First-principles data

HgCd3Te4 (No. 160), +2.25% uniaxial strain along [1-100] / DFT-r2SCAN / theoretical smallest direct gap: 0.444 eV [observed: Cd0.75Hg0.25Te (alloy, F-43m): optical gap = 1.15 eV (film, electrodeposited as x = 0.72, annealed at 300 C with Hg loss, optical absorption)]
Sn3CaBaO8 (No. 8) / DFT-PBEsol / electron effective mass: 0.36 m_e
Bi2Au3KRb2 (No. 166), at 3 GPa / DFT-r2SCAN (remark: doubtful) / static dielectric constant: 17
AlCuRu2 (No. 99) / DFT-PBEsol / volume: 13 Å³/atom
W2Ti2C3 (No. 12) / MACE-MPA-0 (machine-learned potential) / bulk modulus: 255 GPa
PdNb (No. 123) / PET-OMAD-S (machine-learned potential) (remark: without LO-TO splitting) / highest zone-center phonon: 195 cm-1
Mo3Ta2Nb (No. 38), on the lattice of NbW2Mo3 / HISS / density of states within about 0.2 eV of the Fermi level: 0.570 states/eV per atom
Cs5AuO2S (P4/mmm) / DFT (LDA) (remark: doubtful) / mean electronic relative permittivity: 3.802 / long-wavelength refractive index (mean over directions): 1.950